Calculated properties

PBEsol on HSE06 geometries predicts that a C–P defect pair (C(i)–P(Si)) in 4H-silicon carbide (4H polytype, charge +1, spin 1, on the hexagonal site of Si, about Cs symmetry, nucleus: C with 1 C at 1.36 Å and 2 Si at 1.79 Å, part of the defect and with the most spin) has an A_iso(¹³C) of 14.0 MHz, an anisotropic ¹³C HFC A_aniso (A∥ = A_iso + 2A_aniso) of 23.8 MHz and a net unpaired spin inside the atomic Voronoi polyhedron of 0.635 electrons.